Formula & Space group & Theory & Result \\
\hline
RbPuV2O8 & #12 & r2SCAN+U & unsigned quadrupole coupling constant (QCC) of V 3.68 MHz; frequency of the uppermost V NQR line 0.756 MHz \\
SrScZrPt2 & #119 & r2SCAN meta-GGA & ε″ (interband, 3 eV) 8.0; ε″ (interband, 5 eV) 9.3 \\
CaCuCrS3 & #11 & r2SCAN meta-GGA & effective electron mass in the b direction 1.0 m0; electron effective mass me* along the c direction 7.1 m0; conduction-band effective mass along the bc-plane normal 12 m0 \\
CaFe(SO4)2 & #12 & r2SCAN+U & valence-band separation Ev1 − Ev2 within the VBM spin channel 1.44 eV \\